Computed values

| crystal | symmetry | case | observed | theory | theoretical E<sub>g</sub> [eV] |
|---|---|---|---|---|---|
| CsPbBr<sub>2</sub>Cl | P4/mmm | +1% biaxial strain in the (110) plane | unstrained CsPbBr2Cl (phase not stated): band gap 2.57 eV (polycrystal) | GW (G0W0@PBE) | 2.34 |